| crystal | space group | system | method | result |
|---|---|---|---|---|
| hexagonal rhenium ditelluride | P6<sub>3</sub>/mmc | - | PBE | near-Fermi-level density of states (DOS, window half-width ≈ 0.2 eV) 0.918 states/eV per atom |
| tetragonal Ti<sub>3</sub>Hf<sub>2</sub>C<sub>2</sub>N<sub>3</sub> | I4/mmm | +0.8% isotropic strain within the (001) plane | PBE | near-Fermi-level density of states (DOS, window half-width ≈ 0.2 eV) 0.367 states/eV per atom; E<sub>strain</sub> 2.247 meV atom⁻¹; avg. in-plane stress (+ = tension) 4.312 GPa |